Calculated properties

Crystal, Symmetry, Functional, Remark, Result
Y4MgIr, F-43m, r2SCAN, -, unscreened free-carrier plasma energy ħω_p 1.35 eV; lowest volume plasmon energy Ep 12.14 eV; solar-weighted absorptance of an optically thick sample 42 %; visible transmittance T_vis at a film thickness of 10 nm 23 %; average interband contribution to Im(ε) in the 800–2500 nm range 36
NbAuZn, I4mm, r2SCAN, -, first-neighbor distance r(Au–Zn) 2.73 Å; first-neighbor distance r(Nb–Zn) 2.78 Å
C20H22N4O6, P-1, r2SCAN+rVV10, -, heat of formation -0.17 eV atom⁻¹
Y4ZnSi3, Pmm2, r2SCAN, -, heat of formation -0.78 eV atom⁻¹
Ba2Cu2HfSe5, C2/m, r2SCAN with spin–orbit coupling, -, hole-band spin splitting 0.00 meV; VB spin-splitting coefficient α 0.00 eV Å; spin splitting ΔCB 0.00 meV; spin-splitting parameter α of the conduction band 0.00 eV Å
YZnAl3, I4mm, r2SCAN, "metallic, and in good metals electrons carry most of the heat", Pugh's ductility index (B/G) 1.77; longitudinal wave speed cL 5.96 km/s; shear sound velocity 3.38 km/s; mean sound speed 3.76 km/s; Debye temperature 421 K; theoretical minimum κL 1.0 W m⁻¹ K⁻¹
CuC2O4·3H2O, Pcca, r2SCAN+U+rVV10, -, occupation n_2p per O atom 4.9; normalized first moment of the occupied O 2p projected density of states about the VBM -4.32 eV
LiHgAs, Fddd, r2SCAN, -, effective mass of electrons 0.31 m0
Fr2LiTmAt6, Fm-3m, r2SCAN+rVV10, -, density-of-states mass of conduction electrons 4.6 m0; conduction band effective density of states Nc at 300 K 2.5e+20 cm⁻³; splitting between the lowest and second-lowest conduction bands 0.00 eV; hole effective mass mh* 1.0 m0; hole DOS effective mass 4.1 m0; hole effective density of states (Nv) at 300 K 2.1e+20 cm⁻³
ZrPdGa, P6_3/mmc, r2SCAN, -, average interband contribution to Im(ε) in the 800–2500 nm range 29
Mo2Si, I4/mcm, r2SCAN, -, average Bader volume of Mo 15.0 Å³; average Bader volume of Si 13.2 Å³
Mn4Si5O15, P-1, r2SCAN+U, -, cell volume per atom 11.6 Å³ per atom
ErPdIn, P-62m, r2SCAN, -, "plasma frequency 3.78 eV; vF,rms 3.87 ×10⁵ m/s; ρ0 × λ 16.2 ×10⁻¹⁶ Ω m²; ωp,min 2.92 eV; largest principal value of ωp 5.09 eV; ρ × λ (best axis) 9.47 ×10⁻¹⁶ Ω m²"
RbSrBO3, P6_3/mmc, r2SCAN shifted to the HSE06 gap, -, refractive index in the long-wavelength limit 1.65; high-frequency relative permittivity 2.72; optical constant n at 589 nm 1.66; zero-frequency electronic birefringence Δn(0) 0.022; birefringence value (Δn) at λ = 589 nm 0.023; νd 61
AgMnIn4S8, R3m, r2SCAN, -, magnetisation μ0M 0.15 T; spin polarization ratio at the Fermi level 100 %
Mg2HfSnO6, R3, r2SCAN, -, C15 -3.5 GPa
CuFeI2Br2, P1, r2SCAN+U+rVV10, -, magnetic moment 0.00 μB/atom
SrZnMnSe3, Cmcm, r2SCAN, elastically unstable, density 5.19 g/cm3
AlPO4, P21, r2SCAN, -, average Bader volume of Al 3.5 Å³; average Bader volume of P 2.6 Å³; average Bader volume of O 19.2 Å³
ScFeGa, Imma, r2SCAN, -, "plasma frequency 3.76 eV; vF,rms 3.66 ×10⁵ m/s; ρ0 × λ 15.7 ×10⁻¹⁶ Ω m²; ωp,min 3.04 eV; largest principal value of ωp 4.22 eV; ρ × λ (best axis) 13.5 ×10⁻¹⁶ Ω m²"
Gd2InSbO7, Imma, r2SCAN, -, electron effective mass me* along the b direction 0.38 m0; electron effective mass along the c axis 0.39 m0; effective mass of electrons along the crystallographic a axis 0.40 m0
Ag2Mn2TaS6, C2/m, r2SCAN, -, abs(m_spin) on Mn (SOC) 3.97 μB
K2Sm2IrO7, R-3c, r2SCAN, -, average partial charge on potassium by Bader partitioning 0.84 e; average partial charge on samarium by Bader partitioning 2.18 e; average partial charge on iridium by Bader partitioning 2.22 e; average partial charge on oxygen by Bader partitioning -1.18 e
KMnAs, P4/nmm, r2SCAN with spin–orbit coupling, -, MCA constant 0.50 MJ/m³; MCA energy 0.23 meV per magnetic atom